According to GGA-PBEsol, NbZrCN (space group P4/mmm) (at 12 GPa) has a total DOS at the Fermi energy of 0.334 states/eV per atom and an average band velocity magnitude at E<sub>F</sub> of 8.202 10⁵ m/s.

At the GGA-PBEsol level, Ca2TiMoO6 (space group P4/mmm) (on the lattice of Ca2TiMnO6) shows a total DOS at the Fermi energy of 0.240 states/eV per atom.

At the r²SCAN level, hexagonal Ag<sub>2</sub>O shows a total DOS at the Fermi energy of 0.622 states/eV per atom and an average band velocity magnitude at E<sub>F</sub> of 3.726 10⁵ m/s.

At the LAK level, cubic perovskite KBiO<sub>3</sub> (at a pressure of 2 GPa) shows a total DOS at the Fermi energy of 0.366 states/eV per atom.